{"formula": "O atom loss from gaseous WO(NH₂) to form W(NH₂)", "xc": "r2SCAN-D4//ωB97X-D3(BJ)", "remark": "not checked against measurements; a ground state's spin is unsure", "energy required to break the bond at T = 0 K [eV]": 7.87}
{"formula": "H atom loss from gaseous CHBrI to form CBrI", "xc": "CCSD(T)//ωB97X-D3(BJ)", "remark": "not checked against measurements", "energy required to break the bond at T = 0 K [eV]": 3.74}
{"formula": "the gas-phase dissociation GeMe3(OCH2CF3) → GeMe3 + OCH2CF3", "xc": "PBE0-D3(BJ)//ωB97X-D3(BJ)", "remark": "not checked against measurements", "energy required to break the bond at T = 0 K [eV]": 3.97}
{"formula": "the gas-phase dissociation TiH3 → TiH2 + H", "xc": "CCSD(T)//ωB97X-D3(BJ)", "remark": "not checked against measurements", "energy required to break the bond at T = 0 K [eV]": 2.65}